Simulation summary

We ran rev-vdW-DF2 on atomic Cl adsorbed on Ir(111), with a quarter layer of O in fcc hollows (2×2) (areal density of adsorbates: 0.98 nm⁻²) and found that its shortest bond from adsorbate Cl to surface Ir is 2.30 Å.